Calculated properties

r2SCANh predicts that a Ga-for-Sc substitution (Ga_Sc) (site 1 of 3) in yttrium scandium indium nitride (Y2Sc3InN6) (Pm) (1 of 6 replaced) has a theoretical max. energy gap near E_F of 1.884 eV and a theoretical energy gap between occupied and unoccupied states of 1.884 eV.
DFT (PBEsol) predicts that intermetallic La3Rh2CuIn3 (P-62m) has a lowest Γ-point phonon frequency excluding acoustic modes (imaginary reported as negative) of 71.20 1/cm.
N12 predicts that delafossite CuSmO2 has a net magnetization of 1.25 μB per atom.
N12 predicts that Tl2HSBr (P21/m) (remark: doubtful: it includes the strain energy of another functional's geometry) has an E_form of -0.44 eV/atom.
r2SCAN+D3(BJ) gives a neutral missing O atom (v_O) (next to 1 Hf, 1 Ti and 1 W) in hafnium tungsten titanium oxide (Hf2WTiO8) (C2) (36-atom supercell, referenced to the pure elements) (remark: doubtful: it includes the strain energy of another functional's geometry) a defect formation energy of 5.69 eV.
DFT (PBEsol) gives the (101) facet of tungsten germanide (WGe2) (I4/mmm) (6.1-Å-thick slab) a γ_surf of 1.84 J/m^2.
HISS gives Ga3In5P4As4 (R3m) a theoretical max. energy gap near E_F of 1.006 eV and a theoretical energy gap between occupied and unoccupied states of 1.006 eV.
MS0 gives a neutral missing Cu atom (v_Cu) in intermetallic NiAgCu2 (P4/mmm) (32-atom supercell, referenced to the pure elements) (remark: doubtful: it includes the strain energy of another functional's geometry) a defect formation energy of 1.26 eV.
hybrid DFT (HSE06) predicts that the (010) surface of Pt2B (Fddd) (8.6 Å film) (remark: doubtful) has an electronic density of states near the Fermi level (within about 0.2 eV) of 0.221 states/eV per atom.
hybrid DFT (HSE06) predicts that a Mg-for-Nb substitution (Mg_Nb) (7-fold site) in niobium telluride (Nb5Te4) (I4/m) (1 of 15 replaced) has a substitution energy of -0.15 eV.
DFT (PBEsol) predicts that intermetallic Sc4Ir2Rh (R-3m) has an atomic volume of 18.1 Å³ per atom.
DFT (r2SCAN) predicts that the (001) facet of barium lanthanum tin oxide (BaLa2SnO6) (P21/c) (4.4-Å-thick slab) has a γ_surf of 1.37 J/m^2.